monoclinic Ge₂O₇ScY (space group C2) by SevenNet-0+D3(BJ) (machine-learned potential) → atomic volume 13.3 Å³ per atom
AlAsTe2 (space group R3m) by LAK (remark: doubtful: it includes the strain energy of another functional's geometry) → formation enthalpy 0.25 eV per atom
rhombohedral Au₂Cd₃ (space group R3̄m) by MS0 → density of states within about 0.2 eV of the Fermi energy 0.280 states/eV per atom
monoclinic AlCdCuTe₃ (space group Cm) by DFT-PBEsol → formation enthalpy -0.31 eV per atom
Au2ZnSiS2Se2 (space group C2) by DFT-r2SCAN → softest optical mode frequency at q = 0 (negative if unstable) 41.29 cm-1
tetragonal NOTa (space group I4₁md) by DFT-r2SCAN → softest optical mode frequency at q = 0 (negative if unstable) 99.43 cm-1, mean high-frequency relative permittivity 6.691, directionally averaged long-wavelength refractive index 2.587
tetragonal As₄GeMg₂Si (space group I4̄) by DFT-r2SCAN → average electron effective mass 0.53 mₑ
tetragonal FePdPt₂ (space group P4/mmm), ε_[110] = +1.5%, uniaxial by LAK → density of states within about 0.2 eV of the Fermi energy 0.547 states/eV per atom, Fermi velocity averaged over the Fermi surface 4.421 10⁵ m/s, max. atomic spin moment m_s 3.572 μB
monoclinic Ba₃LaO₄ (space group C2/m) by MACE-MPA-0 (machine-learned potential) → formation enthalpy -2.73 eV per atom
tetragonal Ga₂SSi (space group I4̄2d), ε_[100] = +1%, uniaxial by r2SCAN+D4 → softest optical mode frequency at q = 0 (negative if unstable) 84.30 cm-1, mean high-frequency relative permittivity 10.19, directionally averaged long-wavelength refractive index 3.192
monoclinic CdHgSe₂Te₄Zn₄ (space group P2) by DFT-HSE06 (remark: doubtful: it includes the strain energy of another functional's geometry) → mixing energy relative to CdZn₂SeTe₂ and HgZn₂SeTe₂ in the P2 structure 0.055 meV per atom
rock-salt TlCl (space group Fm-3m) by WC → calculated band gap E_g 2.10 eV [experiment: TlCl (cubic, Pm-3m): band gap 3.2 eV]
tetragonal AgCsO₂Rb₄Te (space group P4/mmm) by GAM → bulk modulus 18 GPa
tetragonal HgMg₃O₄ (space group P4̄m2) by r2SCAN-L (remark: doubtful) → reciprocal of the direction-averaged inverse hole effective mass 1.312 mₑ
AgCuAl3 (space group I4mm) by DFT-PBEsol → a-axis length 2.797 Å, unit-cell edge length c 19.20 Å, density 5.579 g/cc, avg. NN distance r_NN 2.674 Å
tetragonal AuCuLiPSe₄ (space group I4̄), ε_[001] = +1%, uniaxial by SCAN0 → calculated smallest direct gap 2.416 eV, E_strain 0.156 meV per atom, σ_uniaxial (tensile > 0) 0.339 GPa